Simulation summary

silicon carbide (SiC) (F-43m), carbon recoil atom, bonded to 4 Si, 184-atom cell at 0 K, kicked along [0.32 -0.48 1], 26° from pointing at a bonded neighbour, on a line that passes 0.8 Å from the Si atom 1.7 Å ahead, one trajectory after a recoil of 39.1 eV by r2SCAN molecular dynamics -> number of carbon vacancies remaining 1, number of silicon vacancies remaining 0.00, number of displaced atoms remaining (interstitial, off-site or antisite) 2, number of atoms relocated to another lattice site of their own species 0.00, final PKA displacement 4.0 Å